DFT results

Calculations on an adatom of Na on free-standing monolayer 1T-HfS2 with rev-vdW-DF2 (remark: a shallow level, mostly set by the cell's size; depends on the cell's size; such values missed their lab check) yield a (+1/0) defect level above the top of the valence band of 1.01 eV, a (+1/0) defect level below the bottom of the conduction band of 0.21 eV and an ε(+1/0) − E<sub>vac</sub> of -5.51 eV.

Calculations on Fe<sub>Al</sub> in cubic aluminum arsenide with HSE (remark: less sure for a partly filled d or f shell; this method missed its lab check) yield a (0/-1) defect level above the top of the valence band of 0.84 eV and a (0/-1) defect level below the bottom of the conduction band of 1.25 eV.

With r2SCAN with HSE06 band edges, we obtain for interstitial Ta in 4H-SiC (space group P63mc) (remark: a lower state may be missing; spin-orbit coupling matters here, and is left out; less sure for a partly filled d or f shell; the host's gap may be too narrow) a (+2/+1) defect level above the top of the valence band of 1.75 eV, a (+2/+1) defect level below the bottom of the conduction band of 1.39 eV, a (+1/0) defect level above the top of the valence band of 2.48 eV, a (+1/0) defect level below the bottom of the conduction band of 0.65 eV, a (0/-1) defect level above the top of the valence band of 2.82 eV and a (0/-1) defect level below the bottom of the conduction band of 0.32 eV.

With DD-PBE0 on r2SCAN geometries, we obtain for interstitially incorporated Cu in amorphous TiSi<sub>2</sub>O<sub>6</sub> (cell average, taking the minimum-energy configuration from each cell) (remark: not checked against measurements; a learned potential made the glass) a (+2/+1) defect level above the top of the valence band of 2.89 eV.

With HSE, we obtain for interstitial W in GaAl7N8 (space group Cm) (an ordered alloy) (remark: a lower state may be missing; spin-orbit coupling matters here, and is left out; less sure for a partly filled d or f shell; the host's gap may be too narrow; this method missed its lab check) a (+4/+3) defect level above the top of the valence band of 1.16 eV, a (+4/+3) defect level below the bottom of the conduction band of 4.07 eV, a (+3/+2) defect level above the top of the valence band of 2.14 eV, a (+3/+2) defect level below the bottom of the conduction band of 3.09 eV, a (+2/+1) defect level above the top of the valence band of 2.92 eV and a (+2/+1) defect level below the bottom of the conduction band of 2.31 eV.

Calculations on Sb<sub>Cd</sub> in wurtzite cadmium sulfide (space group P6<sub>3</sub>mc) with HSE06 + a hydrogenic model with r2SCAN's band mass yield a (+1/0) defect level above the top of the valence band of 2.20 eV and a (+1/0) defect level below the bottom of the conduction band of 0.03 eV.

With r²SCAN, we obtain for the (Se<sub>Si</sub>–V<sub>Si</sub>) defect complex in diamond cubic silicon (net spin moment: 2 μB for charge 0, 1 μB for charge -1) (remark: the spin is unsure; one charge would lose its carrier to a band; this method missed its lab check) a (0/-1) defect level above the top of the valence band of 0.82 eV and a (0/-1) defect level below the bottom of the conduction band of -0.04 eV.

Calculations on a substitutional Tc impurity at the Hf site in monoclinic hafnium oxide (space group P21/c) (energetically preferred configuration in each charge state) with DD-r2SCAN (remark: not checked against measurements) yield a (0/-1) defect level above the top of the valence band of 4.44 eV, a pressure coefficient of the (0/-1) transition level relative to the valence band maximum of 21 meV/GPa and a ∂(E<sub>CBM</sub> − ε(0/-1))/∂P of -13 meV/GPa.

With r2SCAN+rVV10 + SOC, we obtain for Bi_ad on free-standing ML h-BN (remark: such values missed their lab check) a (0/-1) defect level above the top of the valence band of 4.55 eV and an ε(0/-1) − E<sub>vac</sub> of -1.50 eV.

With r2SCAN with HSE06 band edges, we obtain for Ru on Li's site in ferroelectric LiNbO3 (space group R3c) (remark: less sure for a partly filled d or f shell; an unsure finite-size correction; a charge may not be stable; the host's gap is unsure) a (+5/+4) defect level above the top of the valence band of 0.90 eV and a (+5/+4) defect level below the bottom of the conduction band of 4.13 eV.

Calculations on the (C<sub>O</sub>–Li<sub>i</sub>) defect complex in monoclinic gallium oxide (most stable configuration of each charge state) with r²SCAN (remark: its two charges lie on unlike sites or axes; not checked against measurements) yield a (+1/-1) defect level above the top of the valence band of 2.41 eV, a pressure coefficient of the (+1/-1) transition level relative to the valence band maximum of 13 meV/GPa and a ∂(E<sub>CBM</sub> − ε(+1/-1))/∂P of 32 meV/GPa.

With r2SCAN with HSE06 band edges, we obtain for B<sub>In</sub> in bixbyite indium oxide (space group Ia-3) (substitutional on Wyckoff letter d (multiplicity 24), surrounded by 6 oxygen atoms averaging 2.19 Å away) (remark: a charge may not be stable; an unsure finite-size correction; the carriers may be the host's own; the host's gap may be too narrow; the carriers probably lie mostly on the host's atoms) a (+4/+3) defect level above the top of the valence band of 0.20 eV and a (+4/+3) defect level below the bottom of the conduction band of 2.40 eV.

With rev-vdW-DF2, we obtain for Sb adatom on freestanding monolayer 1T-SnS<sub>2</sub> (remark: depends on the cell's size; a carrier spreads over the cell; such values missed their lab check) a (+1/0) defect level above the top of the valence band of 1.08 eV, a (+1/0) defect level below the bottom of the conduction band of 0.41 eV and an ε(+1/0) − E<sub>vac</sub> of -5.87 eV.

Calculations on the O adatom on free-standing monolayer SnSe (puckered) with r2SCAN+rVV10 (remark: the same atoms are lower as another defect; one charge is never the lowest in HSE06 (negative U); such values missed their lab check) yield a (0/-1) defect level above the top of the valence band of 1.06 eV, a (0/-1) defect level below the bottom of the conduction band of 0.33 eV and an ε(0/-1) − E<sub>vac</sub> of -3.60 eV.

With G0W0@r2SCAN + r2SCAN relaxation energies, we obtain for O<sub>P</sub> in c-boron phosphide (remark: a lower state may be missing; a charge may not be stable; not converged with the cell's size; not checked against measurements) a (0/-1) defect level above the top of the valence band of 1.92 eV.

With dielectric-dependent range-separated hybrid r2SCAN, we obtain for the Cl adatom on free-standing penta-PdSe<sub>2</sub> monolayer (remark: such values missed their lab check) a (+1/0) defect level above the top of the valence band of 0.46 eV, a (+1/0) defect level below the bottom of the conduction band of 2.35 eV, an ε(+1/0) − E<sub>vac</sub> of -5.84 eV, a (0/-1) defect level above the top of the valence band of 1.70 eV, a (0/-1) defect level below the bottom of the conduction band of 1.10 eV and an ε(0/-1) − E<sub>vac</sub> of -4.60 eV.